First-principles data

hydroxylated α-Al2O3(0001), with 15.3 bridging OH per nm², N atom (in NH2; bonded to 2 H, and to O of the surface; accepting an H bond from O) of reacted NH (turned into NH2 (with H from the slab, on O)), coverage 0.73 per nm² by HSE06 ΔSCF on r2SCAN+rVV10 geometries (remark: other products may be lower) => core-level N 1s binding energy (from the vacuum level of the adsorbate-free surface, calibrated to one measured line) 404.58 eV
dehydrated amorphous SiO₂ surface exposing strained silicon atoms and bearing 1.4 free OH groups per square nanometer, N atom (in C2H6N; bonded to 2 C, and to Si of the surface) of reacted Ta(NMe2)5 (split into C8H24N4Ta (on O) and C2H6N (on Si)), adsorbed at an areal density of 0.69/nm² by PBEsol ΔSCF on r2SCAN+rVV10 geometries (remark: its lab check passed, but had no case like this; one small patch, and a learned potential made the glass; the surface is metastable, as it has a lower form; other products may be lower) => core-level N 1s binding energy (from the vacuum level of the adsorbate-free surface, calibrated to one measured line) 404.61 eV